DD-RSH-CAM with spin-orbit coupling predicts that triclinic InSb<sub>2</sub>Se (No. 2) has a calculated minimum direct energy gap less the fundamental gap with the dielectric-dependent range-separated hybrid DD-RSH-CAM of 0.26 eV. DD-RSH-CAM with spin-orbit coupling predicts that luzonite-type Ga<sub>3</sub>InP<sub>4</sub> has a calculated minimum direct energy gap less the fundamental gap with the dielectric-dependent range-separated hybrid DD-RSH-CAM of 0.00 eV. DD-RSH-CAM with spin-orbit coupling gives tetragonal AlInAg<sub>2</sub>Se<sub>4</sub> (No. 82) a calculated minimum direct energy gap less the fundamental gap with the dielectric-dependent range-separated hybrid DD-RSH-CAM of 0.00 eV. DD-RSH-CAM with spin-orbit coupling predicts that beta-GaSe (No. 194) has a calculated minimum direct energy gap less the fundamental gap with the dielectric-dependent range-separated hybrid DD-RSH-CAM of 0.25 eV. DD-RSH-CAM with spin-orbit coupling predicts that double perovskite TiMgLa<sub>2</sub>O<sub>6</sub> has a calculated minimum direct energy gap less the fundamental gap with the dielectric-dependent range-separated hybrid DD-RSH-CAM of 0.00 eV. DD-RSH-CAM with spin-orbit coupling gives cubic HfOS (No. 198) a calculated minimum direct energy gap less the fundamental gap with the dielectric-dependent range-separated hybrid DD-RSH-CAM of 0.79 eV. DD-RSH-CAM with spin-orbit coupling predicts that MgIn2GeN4 (Pc) has a calculated minimum direct energy gap less the fundamental gap with the dielectric-dependent range-separated hybrid DD-RSH-CAM of 0.00 eV. DD-RSH-CAM with spin-orbit coupling gives double perovskite WCaSr<sub>2</sub>O<sub>6</sub> (No. 14) a calculated minimum direct energy gap less the fundamental gap with the dielectric-dependent range-separated hybrid DD-RSH-CAM of 0.07 eV. DD-RSH-CAM with spin-orbit coupling predicts that orthorhombic MgY<sub>2</sub>S<sub>4</sub> (No. 62) has a calculated minimum direct energy gap less the fundamental gap with the dielectric-dependent range-separated hybrid DD-RSH-CAM of 0.00 eV. DD-RSH-CAM with spin-orbit coupling gives trigonal Al<sub>2</sub>Mg<sub>2</sub>Se<sub>5</sub> (No. 164) a calculated minimum direct energy gap less the fundamental gap with the dielectric-dependent range-separated hybrid DD-RSH-CAM of 0.00 eV. DD-RSH-CAM with spin-orbit coupling predicts that marcasite-type RuP<sub>2</sub> has a calculated minimum direct energy gap less the fundamental gap with the dielectric-dependent range-separated hybrid DD-RSH-CAM of 0.77 eV. DD-RSH-CAM with spin-orbit coupling gives monoclinic AlGa<sub>2</sub>AsSe<sub>3</sub> (No. 8) a calculated minimum direct energy gap less the fundamental gap with the dielectric-dependent range-separated hybrid DD-RSH-CAM of 0.10 eV.